monoclinic NbHfO4 [C2/m, no. 12] by DFT-PBE -> energy of formation -3.0 eV/atom
orthorhombic Pt4GeSi3 [Cmc2_1, no. 36] by AM05 -> energy of formation -0.7 eV/atom
Ni3Pb2S2 [R-3m] by DFT (LDA) -> energy of formation -0.4 eV/atom
TaVN2 [P-6] by TPSS (remark: doubtful: it includes the strain energy of another functional's geometry) -> energy of formation -1.1 eV/atom